At the r2SCAN meta-GGA level, an O atom (bonded to 2 Ga and 1 Zn; 3.58 Å from the defect) at an O vacancy holding one H (charge +1; as H on metal; the missing O was bonded to 2 Ga and 1 Zn; nearest metals Ga at 1.6 Å, Zn at 2.4 Å, Ga at 2.4 Å, Ga at 3.1 Å and Ga at 3.1 Å) in amorphous Ga-Zn oxide (Ga:Zn = 2:1) (remark: not checked against measurements; a learned potential made the glass; without the cell's charged background, about 0.2 eV higher per unit of positive charge; with the core hole its sign may differ) shows an initial-state O 1s binding-energy shift (relative to its element's mean in the defect-free film) of 0.30 eV and an initial-state O 1s binding-energy shift (relative to the same atom without the defect) of 0.04 eV.
At the r2SCAN meta-GGA level, an O atom (bonded to 2 Ga and 1 Zn; 3.30 Å from the defect) at an O vacancy holding two H (charge 0; as two H on metals; the missing O was bonded to 1 Ga and 3 Zn; nearest metals Ga at 1.8 Å, Zn at 2.1 Å, Zn at 2.2 Å, Zn at 3.1 Å and Zn at 3.2 Å) in amorphous gallium zinc oxide with an atomic Ga:Zn ratio of 1:2 (remark: not checked against measurements; a learned potential made the glass; includes a lasting rearrangement of the glass; with the core hole its sign may differ) shows an initial-state O 1s binding-energy shift (relative to its element's mean in the defect-free film) of -0.02 eV and an initial-state O 1s binding-energy shift (relative to the same atom without the defect) of -0.05 eV.